First-principles data

r2SCAN meta-GGA run on Rh_i in amorphous GeS2, charge state +2, ground-state site in each structural model, averaged over models (remark: this method missed its lab check; a learned potential made the glass; the guest binds to a flaw of the glass in some cells; an electronic state is unsure; charge or spin leaves the guest in some cells) finished: d_NN of Rh = 2.31 Å
r2SCAN meta-GGA run on Rh_i in amorphous La2O3, charge state +2, ground-state site in each structural model, averaged over models (remark: this method missed its lab check; a learned potential made the glass) finished: d_NN of Rh = 1.98 Å
r2SCAN meta-GGA run on an extra Rh atom in amorphous SiO2 of ordinary density, built by bond switching, charge +3, mean over cells' lowest sites (remark: this method missed its lab check; the glass is a bond-switching model) finished: d_NN of Rh = 2.00 Å